Computed values

Task: estimate the r²SCAN+rVV10 shifted to the HSE06 gap result for SrPtBr6 in C2/c, no. 15.
Answer: computed energy difference ΔE (absorption onset minus band gap) 0.13 eV, direct optical absorption onset E_onset at 10 μm⁻¹ 2.75 eV, α_dir(589 nm) 0.00 per μm and theoretical maximum power conversion efficiency of a 0.5 μm thick solar cell from direct absorption 12.1 %